First-principles data

Task: estimate the DFT-PBEsol result for a (010)-oriented slab of intermetallic Nb5Ni (~13 Å thick ({110} of the parent cubic lattice), outermost Nb replaced by Ti).
Answer: density of states within about 0.2 eV of the Fermi level 1.464 states/eV per atom

Q: What does r2SCAN+D3(BJ)-ATM give for As substituting for S (site 4 of 8) in WMo2VS8 [P3m1] (1 in 24)?
A: The density of states within about 0.4 eV of the Fermi level is 0.161 states/eV per atom, the spin polarisation near the Fermi level is 24.18 %, the net spin moment of the cell is 2.601 μB and the largest spin moment on one atom is 0.841 μB.

Q: What does DFT (r2SCAN) give for orthorhombic intermetallic Cr3Au5 [Cmmm] (remark: not the ground state)?
A: The lattice constant a is 7.445 Å, the lattice constant b is 8.477 Å and the lattice constant c is 4.326 Å.

Task: estimate the DFT-PBEsol result for the neutral In vacancy (VIn) (next to 6 As) in rhombohedral ordered InP0.25As0.75 [R-3m] (32-atom host supercell, chemical potentials taken from the elemental phases).
Answer: formation energy 2.0 eV

Task: estimate the vdW-DF-C09 result for a (110)-oriented slab of intermetallic YAuAgIn (roughly 10 Å in thickness, outermost Ag sites occupied by Pd).
Answer: density of states within about 0.2 eV of the Fermi level 0.541 states/eV per atom

Q: What does DFT (r2SCAN) give for Se incorporated on the S sublattice (SeS) (site 3 of 4) in monoclinic indium sulfide (In5S7) [C2/m] (1 out of 21)?
A: The lattice constant a is 12.73 Å, the lattice constant b is 3.801 Å, the lattice constant c is 11.53 Å, the mean distance from the doped site to its 4 nearest neighbours is 2.735 Å and the change in volume per atom is 0.664 %.

Task: estimate the DFT (r2SCAN) result for the neutral Ag vacancy (VAg) in orthorhombic intermetallic Mo3Ag [Cmmm] (36 atoms per supercell).
Answer: density of states within about 0.4 eV of the Fermi level 0.669 states/eV per atom

Q: What does MACE-MPA-0 (machine-learned potential) give for orthorhombic titanium germanide (Ti3Ge) [Cmcm] (remark: without LO-TO splitting)?
A: The highest zone-center phonon frequency is 254 cm-1.